{"formula": "Mg3P2", "sg": "P-3m1", "case": "(11-20) facet, 10.3 Å thick layer", "xc": "SevenNet-0 (machine-learned potential)", "surface energy [J/m²]": 0.81}
{"formula": "Ga2Al3P2As3", "sg": "Cm", "case": "Si_{Al} (site 3 of 3), 16.7% Si doping", "xc": "PBEsol", "lattice constant a [Å]": 12.99, "lattice constant b [Å]": 3.984, "lattice constant c [Å]": 9.618, "mean distance from the doped site to its 4 nearest neighbours [Å]": 2.367, "change in volume per atom [%]": -0.831}
{"formula": "Ga2InSb3", "sg": "P3m1", "case": "(11-20) facet, 8.8 Å thick layer", "xc": "PBEsol", "mean distance to the nearest neighbour [Å]": 2.669, "distance between the film's outermost nuclei [Å]": 7.629, "shortest distance between two atoms [Å]": 2.630}
{"formula": "SnGe", "sg": "R-3m", "xc": "LDA", "density of states within about 0.4 eV of the Fermi level [states/eV per atom]": 0.197}
{"formula": "In2GaSe4", "sg": "P3m1", "case": "two-dimensional (2D) nanosheet, thickness of 2 layers", "xc": "PBE+D3(BJ)", "remark": "doubtful", "cleavage energy [J/m²]": 0.33}
{"formula": "CrAu4", "sg": "I4/m", "case": "(110) facet, 13.8 Å thick layer", "xc": "RPBE", "density of states within about 0.2 eV of the Fermi level [states/eV per atom]": 0.401, "spin polarisation near the Fermi level [%]": 25.37, "largest spin moment on one atom [μB]": 4.068}
{"formula": "CO2", "sg": "P3121", "case": "(0001) facet, 4.6 Å thick layer", "xc": "PBE0@PBE", "computed smallest direct gap [eV]": 8.613}
{"formula": "Ti3Cr2N5", "sg": "C2/m", "xc": "PBE", "magnetic moment [μB per atom]": 0.38}
{"formula": "AlBNP", "sg": "P3m1", "case": "(11-20) surface, 9.5 Å film", "xc": "PBE", "surface energy [J/m²]": 1.22}
{"formula": "Sn3Ge5Si4C4", "sg": "Cm", "xc": "PET-OMat-S (machine-learned potential)", "highest zone-centre vibration of the computed cell [cm⁻¹]": 841.5, "energy of mixing from Ge2SiC and Sn2SiC in the Pmn21 structure [meV/atom]": -12.18}
{"formula": "MgInAlO4", "sg": "R3m", "case": "(11-20) facet, 6.6 Å thick layer", "xc": "PBEsol", "mean distance to the nearest neighbour [Å]": 1.907, "distance between the film's outermost nuclei [Å]": 5.256, "shortest distance between two atoms [Å]": 1.778}
{"formula": "BiSbSeTe2", "sg": "R3m", "case": "As_{Se}, on 1 of 7 sublattice sites", "xc": "PBE+D3", "substitution energy [eV]": 1.19}
{"formula": "Zn2GeS4", "sg": "I-42m", "case": "(101) facet, 9.3 Å thick layer", "xc": "HSE06@PBE", "electron affinity [eV]": 3.18}
{"formula": "AlB2P2As", "sg": "P3m1", "xc": "PBE", "bulk modulus [GPa]": 112}
{"formula": "TiHfCN", "sg": "R3m", "case": "(11-20) surface, 6.3 Å film", "xc": "PBE", "remark": "doubtful", "density of states within about 0.2 eV of the Fermi level [states/eV per atom]": 0.432}
{"formula": "Ti3Ir3GeSi2", "sg": "P3", "case": "neutral V_{Si} (next to 6 Ir and 3 Ti), periodic cell with 27 atoms", "xc": "vdW-DF-C09", "density of states within about 0.4 eV of the Fermi level [states/eV per atom]": 0.573}
{"formula": "GaN", "sg": "R-3m", "case": "(11-20) facet, 7.9 Å thick layer", "xc": "LDA", "work function [eV]": 4.84, "observed": "GaN (P63mc): work function = 4.1 eV"}
{"formula": "LiSc", "sg": "P4/nmm", "case": "(100) facet, 4.8 Å thick layer", "xc": "BLYP", "work function [eV]": 1.86}
{"formula": "Ta2Mo3", "sg": "Fmmm", "case": "(010) surface, 4.6 Å film", "xc": "PBE", "density of states within about 0.2 eV of the Fermi level [states/eV per atom]": 1.252}
{"formula": "wurtzite CdSe", "sg": "P63mc", "case": "(10-10) surface, 7.5 Å film", "xc": "HSE06@PBE", "computed smallest direct gap [eV]": 2.104, "observed": "bulk CdSe (α, P63mc): band gap = 1.74 eV (298 K)"}
{"formula": "W3MoTe8", "sg": "Pm", "xc": "PET-OMAD-S (machine-learned potential)", "remark": "doubtful: it includes the strain energy of another functional's geometry", "formation energy [eV per atom]": -0.11}
{"formula": "WMo2AlN4", "sg": "P1", "case": "C_{N} (next to 1 Mo and 2 W), on 1 of 12 sublattice sites", "xc": "PBE", "density of states within about 0.4 eV of the Fermi level [states/eV per atom]": 0.418}
{"formula": "NaSbTe2", "sg": "R-3m", "case": "neutral V_{Sb}, periodic cell with 28 atoms", "xc": "PBEsol", "mean outward shift of the defect site's first shell of neighbours [Å]": 0.054, "largest shift of a host atom [Å]": 0.091}
{"formula": "Pb2Bi2Te5", "sg": "Cm", "case": "(010) facet, 6.3 Å thick layer", "xc": "PBE", "electron affinity [eV]": 3.21}
{"formula": "In2Al2N3P", "sg": "Pmm2", "case": "Pb_{Al} (next to 2 N), on 1 of 8 sublattice sites", "xc": "PBEsol", "substitution energy [eV]": 3.01}
{"formula": "BaZnO2", "sg": "P3121", "xc": "PBEsol", "computed band gap [eV]": 2.51}
{"formula": "alpha-SnO", "sg": "P4/nmm", "case": "two-dimensional (2D) nanosheet, thickness of 3 layers", "xc": "LDA", "computed smallest direct gap [eV]": 1.765, "observed": "bulk SnO (P4/nmm): smallest direct gap = 2.27 eV"}
{"formula": "Ga5P2As3", "sg": "R3m", "case": "(11-20) surface, 5.9 Å film", "xc": "PBEsol", "electron affinity [eV]": 4.95}
{"formula": "SnSi5", "sg": "P3m1", "xc": "PBEsol", "volume [Å³ per atom]": 22.2}
{"formula": "MgO", "sg": "P42/mnm", "case": "neutral V_{O}, Mg-rich environment, 32 atoms per supercell", "xc": "revPBE", "formation energy [eV]": 0.81}
{"formula": "wurtzite InAs", "sg": "P63mc", "case": "(11-20) facet, 10.7 Å thick layer", "xc": "LDA", "ionization energy [eV]": 5.13, "observed": "InAs (F-43m): ionisation energy = 5.31 eV (photothreshold)"}
{"formula": "InAlN2", "sg": "Pmc21", "case": "(010) surface, 5.8 Å film", "xc": "PBE", "surface energy [J/m²]": 1.34}